Calculated properties

Crystal	Symmetry	Case	Functional	Remark	Energy of the lowest plasmon for the best-conducting or the mean polarisation [eV]
Y2BiO2	#139	-	r2SCAN, for the best-conducting or the mean polarisation	-	2.31
Cu4BiP10	#160	-	r2SCAN, for the best-conducting or the mean polarisation	above a zero of ε1 at 0.57 eV that is too damped to count	18.38
Ni3TeSe	P21/m	-	r2SCAN+rVV10, for the best-conducting or the mean polarisation	above a zero of ε1 at 2.91 eV that is too damped to count	18.58
Ba2ScAs2	#72	-	r2SCAN, for the best-conducting or the mean polarisation	above a zero of ε1 at 0.36 eV that is too damped to count	10.09
NiAuBi2	#164	-	r2SCAN+rVV10, for the best-conducting or the mean polarisation	-	14.03
HoMgIn	#189	-	r2SCAN+rVV10, for the best-conducting or the mean polarisation	above a zero of ε1 at 0.29 eV that is too damped to count	12.37
WMo3	#225	-	r2SCAN, for the best-conducting or the mean polarisation	above a zero of ε1 at 1.52 eV that is too damped to count	10.89
ZrW2	#227	-	r2SCAN, for the best-conducting or the mean polarisation	above a zero of ε1 at 0.68 eV that is too damped to count	10.54
Mg2IrAl	#216	-	r2SCAN, for the best-conducting or the mean polarisation	above a zero of ε1 at 2.02 eV that is too damped to count	15.15
BaLa8Co4	#87	-	r2SCAN, for the best-conducting or the mean polarisation	above a zero of ε1 at 0.43 eV that is too damped to count	9.12
Nb3P	#86	-	r2SCAN, for the best-conducting or the mean polarisation	-	21.14
Hg5Pb	#59	wavelength: 532, thickness: 10	PBEsol, for the best-conducting or the mean polarisation	-	9.06
Ta	Im-3m	-	r2SCAN, for the best-conducting or the mean polarisation	above a zero of ε1 at 2.14 eV that is too damped to count	21.81
ThOs2Ge2	#139	-	r2SCAN, for the best-conducting or the mean polarisation	above a zero of ε1 at 1.74 eV that is too damped to count	16.69
SrLaZn10	#47	-	r2SCAN, for the best-conducting or the mean polarisation	above a zero of ε1 at 1.39 eV that is too damped to count	11.64
Co4Ni3	R-3m	-	r2SCAN+rVV10, for the best-conducting or the mean polarisation	above a zero of ε1 at 10.63 eV that is too damped to count	11.95
Nb6RhPd	#123	-	r2SCAN, for the best-conducting or the mean polarisation	above a zero of ε1 at 0.69 eV that is too damped to count	10.65
HfZr2C2	#70	-	r2SCAN, for the best-conducting or the mean polarisation	above a zero of ε1 at 0.75 eV that is too damped to count	19.33
KBa2Nb3O9	P-3m1	wavelength: 1000, thickness: 10	r2SCAN, for the best-conducting or the mean polarisation	-	1.94
Ti2V2C3	#12	-	r2SCAN, for the best-conducting or the mean polarisation	above a zero of ε1 at 0.84 eV that is too damped to count	12.53
Ho2Ni2Al	#71	-	r2SCAN, for the best-conducting or the mean polarisation	-	14.62
YRhGe2	#63	-	r2SCAN, for the best-conducting or the mean polarisation	above a zero of ε1 at 3.11 eV that is too damped to count	16.50
Tb2Co3Ge5	Ibam	-	r2SCAN, for the best-conducting or the mean polarisation	above a zero of ε1 at 1.31 eV that is too damped to count	17.29
MgPd2In2	P-3m1	-	r2SCAN, for the best-conducting or the mean polarisation	above a zero of ε1 at 2.06 eV that is too damped to count	12.19
Fe5CoGa2	Pbam	-	r2SCAN, for the best-conducting or the mean polarisation	above a zero of ε1 at 0.70 eV that is too damped to count	18.10
K2Sb3Te6	#12	wavelength: 633, thickness: 10	r2SCAN+rVV10, for the best-conducting or the mean polarisation	above a zero of ε1 at 0.59 eV that is too damped to count	6.29
Nb2Se	#12	-	r2SCAN+rVV10, for the best-conducting or the mean polarisation	above a zero of ε1 at 0.88 eV that is too damped to count	21.44
ScSi2	#65	-	r2SCAN, for the best-conducting or the mean polarisation	above a zero of ε1 at 1.25 eV that is too damped to count	17.18
HfZnAl2	#123	-	r2SCAN+rVV10, for the best-conducting or the mean polarisation	above a zero of ε1 at 1.24 eV that is too damped to count	16.45
La2CuBi4	#115	-	r2SCAN, for the best-conducting or the mean polarisation	above a zero of ε1 at 1.96 eV that is too damped to count	12.67
Ho3Pd2Ga9	#71	-	r2SCAN, for the best-conducting or the mean polarisation	above a zero of ε1 at 0.96 eV that is too damped to count	14.62
ZrVN	P4/nmm	-	r2SCAN, for the best-conducting or the mean polarisation	above a zero of ε1 at 1.62 eV that is too damped to count	15.97